Compound; System; Theory; Remark; Mean bond distance from O to its 3 nearest-neighbor cations at the surface the polarization points away from [Å]; Mean QTAIM charge of O coordinated by 3 cations at the negative-polarization surface [e]
wurtzite ZnO (0001) slab model (space group P63mc, 6 cation layers, no substrate); 2×2, +1 O²⁻ on the positive face and −1 O²⁻ on the negative face, per 36 Å² cell; r2SCAN+rVV10; not checked against measurements; 1.87; -1.20